Computed values

Task: estimate the r²SCAN+rVV10 shifted to the HSE06 gap result for monoclinic PuCdLi$_{2}$Cl$_{8}$ (space group #10).
Answer: long-wavelength limit of the optical refractive index n$_{∞}$ 1.89, ε$_{inf}$ 3.56, refractive index n (λ = 589 nm) 2.01, static electronic birefringence 0.107, birefringence (λ = 589 nm) 0.218 and E$_{onset}$ (direct absorption, α = 1/μm) 2.28 eV

Q: What does r²SCAN+rVV10 give for monoclinic Ag$_{2}$CsBr$_{2}$F (space group #11)?
A: The main component V$_{zz}$ of the EFG tensor at Cs is -4.31 ×10²¹ V/m², the η$_{Q}$(Cs) is 1, the modulus of the cesium nuclear quadrupole coupling e²Qq/h is 0.357 MHz, the highest zero-field quadrupole resonance frequency of the Cs nuclei is 0.068 MHz, the main component V$_{zz}$ of the EFG tensor at Ag is 7.10 ×10²¹ V/m² and the η$_{Q}$(Ag) is 0.49.

Task: estimate the DFT-r2SCAN result for rhombohedral Ga$_{4}$IrRh$_{2}$Ba (space group #166).
Answer: volume 18.8 Å³/atom

Q: What does DFT-r2SCAN give for tetragonal Ru$_{2}$Ti$_{3}$Zr (space group #123)?
A: The density of electronic states at ε$_{F}$ is 0.63 per eV per atom.